DFT results

r2SCAN with HSE06 band edges predicts that Cl on O's site in Ba2Bi2O7 (Imma) (site 4e at 0 0.25 0.85) (remark: further charges may be stable) has a (+/0) thermodynamic transition level above the valence band edge of 1.42 eV and a (+/0) thermodynamic transition level below the conduction band edge of 0.01 eV.

DFT-HSE06 gives orthorhombic Ba2ZnSe3 (101) (#62) (top layer Ba, then 2 Se and Se, from the bulk band edges) an IP of 3.88 eV.

DFT-r2SCAN predicts that infinite-layer CaCuO2 (112) (top layer half a plane of O, then CaCu) has a γ_surf of 1.14 J/m^2.

DFT-r2SCAN gives rhombohedral Zn3InGaO6 (#160) a formation energy relative to the convex hull of 14 meV atom⁻¹, a cohesive energy E_c of 4.22 eV atom⁻¹ and a density ρ of 6.13 g/cm^3.

DFT-r2SCAN gives monoclinic palladium(II) selenate (#15) a formation energy relative to the convex hull of 77 meV atom⁻¹, a cohesive energy E_c of 3.55 eV atom⁻¹ and a density ρ of 4.49 g/cm^3.

r2SCAN+rVV10 gives trigonal Ge3Te2Se (10-10) (#156) (top layer GeTe, then GeTe, from the bulk band edges) a conduction band minimum below the vacuum level of 4.09 eV.

r2SCAN with HSE06 band edges predicts that a niobium substitutional on molybdenum (NbMo) in orthorhombic Na2LuMoO4(PO4) (#73) (remark: further charges may be stable) has a free-to-bound emission linewidth at 300 K (electron capture in charge state 0) of 0.74 eV.

r2SCAN+rVV10 predicts that triclinic C18H20N4NiO6 (-111) (#2) (top layer 2 H, then 2 H and HO, from the bulk band edges) has a conduction band minimum below the vacuum level of 1.67 eV.